First-principles data

## KRb2TiCl6 (space group R-3)
HISS results
remark: doubtful: it includes the strain energy of another functional's geometry
energy relative to the composition-weighted average of K3TiCl6 and Rb3TiCl6 in their R-3 forms: -8.795 meV atom⁻¹